Computed values

DD-PBE0 on HSE06 geometries gives Ca on Hf's site next to Zr on Hf's site in monoclinic HfO2 [P21/c] (charge -1, spin 1/2, about C1 symmetry, nucleus: Hf with 7 O at 2.03 to 2.34 Å, 2.04 Å from the atom with the most spin) (remark: this charge is never the stable one; the isotropic part lacks core polarization) an A_iso(¹⁷⁷Hf) of -25.6 MHz and a ¹⁷⁷Hf anisotropic hyperfine parameter b (A∥ = a + 2b) of -1.02 MHz.